DFT results

rev-vdW-DF2 predicts that the reaction CH3CH2CH2C* → CH3CH2CHC* + H* on Co(0001) has a stretched C-H bond length in the TS geometry (bond breaking) of 1.56 Å, a rigid-slab imaginary frequency at the first-order saddle point, given as a positive number of 873 cm-1, a q_Bader(ads) at the TS of -0.54 e and a ZPVE correction to the forward barrier height of -0.14 eV. B2GP-PLYP-D3(BJ)//ωB97X-D3(BJ) gives the electron-induced dipolar dissociation of gaseous CoCl(NH2) into CoCl⁺ and NH2⁻ (remark: not checked against measurements; an electronic state is unsure) a thermochemical onset at 0 K of 11.36 eV. r²SCAN-D4//PBE0-D3(BJ) predicts that the gas-phase reaction ZnEt2 + H2O → ZnEt(OH) + C2H6 (remark: not checked against measurements) has a reaction enthalpy ΔH_r at T = 298 K of -81.2 kJ/mol. r²SCAN+rVV10 gives the Ti(0001)/w-AlN(0001)/Ti(0001) junction in short circuit (8 cation planes thick, hcp Ti strained to fit the film, single domain, at the interface that the polarization points away from) (remark: not checked against measurements; the electrode is strained by up to 5.9%; an interface reacted) an areal density of N(film)–Ti(electrode) contacts of 72.1 per nm², a length of the shortest contact between nitrogen in the film and titanium in the electrode of 2.10 Å, a mean separation of film N and electrode Ti atoms in contact across the interface of 2.12 Å, an areal density of Al(film)–Ti(electrode) contacts of 36.0 per nm², a length of the shortest contact between aluminum in the film and titanium in the electrode of 2.74 Å and a mean separation of film Al and electrode Ti atoms in contact across the interface of 2.75 Å.